alpha-cristobalite SiO2 (101) surface, single silanol coverage 4.9 /nm², reaction O-Zr(C5H5)(NMe2)2* + H → O-Zr(C5H5)(NMe2)* + HNMe2 (ligand's removal by a hydrogen atom; following O-H* + ZrCp(NMe2)3 → O-Zr(C5H5)(NMe2)2* + HNMe2; the grafted Zr is bonded to one O of the surface), in-plane supercell area 1.63 nm² by RPBE//r2SCAN+rVV10 (remark: not checked against measurements) => apparent activation energy (TS relative to the separated reactants) -0.25 eV
clean Ru(0001), reaction HfCp(OMe)3 → Hf(C5H5)(OMe)2* + OMe* (HfCp(OMe)3 = (cyclopentadienyl)trimethoxohafnium) at a full inhibitor layer of butanethiol (bound by BuSH → C4H9S* + ½ H2; 5.7 per nm²), less one molecule per cell,, in-plane cell area 1.57 nm² by optB88-vdW//r2SCAN+rVV10 (remark: not checked against measurements; from a constrained structure, not a true saddle) => apparent barrier (transition state vs. separated reactants) 2.80 eV, Ea from the adsorbed state 3.73 eV, change in transition-state energy on inhibition, inhibited minus uninhibited, most favourable site on each surface 4.72 eV
clean Cu(111), reaction [C4H9S]* + Si2Cl6 → Cl* + [C4H9S]Si(SiCl3)Cl2 at a full inhibitor layer of butanethiol (bound by BuSH → C4H9S* + ½ H2; 6.1 per nm²), less one molecule per cell,, in-plane cell area 1.48 nm² by r2SCAN+rVV10 (remark: not checked against measurements) => apparent barrier (transition state vs. separated reactants) 1.52 eV, Ea from the adsorbed state 2.09 eV, ΔE_rxn (separated reactants → adsorbed products) 0.03 eV, ΔEr for non-interacting reactants going to non-interacting products 0.51 eV
clean W(110), reaction MoCp2H2 → C10H11Mo* + H* (by C-H scission; MoCp2H2 = bis(cyclopentadienyl)dihydridomolybdenum) at a full inhibitor layer of acetic acid (bound by AcOH → C2H3O2* + ½ H2; 7.4 per nm²), less one molecule per cell,, in-plane cell area 1.48 nm² by r2SCAN+rVV10 (remark: not checked against measurements; a higher saddle may lie on the way) => apparent barrier (transition state vs. separated reactants) 2.98 eV, Ea from the adsorbed state 3.42 eV
bare Mo(110), reaction Mo(NtBu)2(NMe2)2 → Mo(NtBu)(NMe2)2* + NtBu* (Mo(NtBu)2(NMe2)2 = bis(tert-butylimido)bis(dimethylamido)molybdenum) at a full inhibitor layer of butanal (bound by butanal → C4H7O* + ½ H2; 5.9 per nm²), 1.54 nm² cell by rev-vdW-DF2//r2SCAN+rVV10 (remark: not checked against measurements; a structure isn't fully relaxed; a surface atom is drawn up, over an unknown barrier; from a constrained structure, not a true saddle; its electronic state is in doubt; the inhibitors move aside, over an unknown barrier) => apparent barrier (transition state vs. separated reactants) 5.79 eV, Ea from the adsorbed state 6.39 eV, change in transition-state energy on inhibition, inhibited minus uninhibited, most favourable site on each surface 9.99 eV
amorphous Si3N4 with surface densities of 4.3 NH2 and 4.3 NH per nm², reaction [C2H2N3]* + Hf(NMe2)4 → NMe2* + [C2H2N3]Hf(NMe2)3 (Hf(NMe2)4 = tetrakis(dimethylamido)hafnium) at a full inhibitor layer of 1,2,4-triazole (bound by triazole + NH2* → C2H2N3* + NH3; 3.4 per nm²), less one molecule per cell,, in-plane cell area 1.16 nm² by HSE06-D3(BJ)//r2SCAN+rVV10 (remark: not checked against measurements; its edge-sharing tetrahedra may be unusually reactive; one patch of a glass that a learned potential made; the slab has a lower form) => apparent barrier (transition state vs. separated reactants) 0.75 eV, Ea from the adsorbed state 1.92 eV, ΔE_rxn (separated reactants → adsorbed products) -1.60 eV, ΔEr for non-interacting reactants going to non-interacting products -0.75 eV
amorphous HfO2 surface bearing 6.7 OH groups per nm², reaction O-H* + MoCl5 → O-MoCl4* + HCl at a full inhibitor layer of acetic acid (bound by AcOH + OH* → C2H3O2* + H2O; 6.7 per nm²), less one molecule per cell,, in-plane cell area 1.19 nm² by HSE06-D3(BJ)//r2SCAN+rVV10 (remark: not checked against measurements; a surface atom is drawn up, over an unknown barrier; from a constrained structure, not a true saddle; one patch of a glass that a learned potential made) => apparent barrier (transition state vs. separated reactants) 1.56 eV, Ea from the adsorbed state 3.07 eV, change in transition-state energy on inhibition, inhibited minus uninhibited, most favourable site on each surface 3.92 eV
clean (100) surface of TiN, reaction Mo(C6H6)2 → C12H11Mo* + H* (by C-H scission, on the surface's metal atoms) at a full inhibitor layer of aniline (bound by aniline → C6H6N* + ½ H2; 4.5 per nm²), less one molecule per cell,, in-plane cell area 1.78 nm² by rev-vdW-DF2//r2SCAN+rVV10 (remark: not checked against measurements; a structure isn't fully relaxed; other bonds change too) => apparent barrier (transition state vs. separated reactants) 0.47 eV, change in transition-state energy on inhibition, inhibited minus uninhibited, most favourable site on each surface -0.01 eV, ΔE_rxn (separated reactants → adsorbed products) 0.38 eV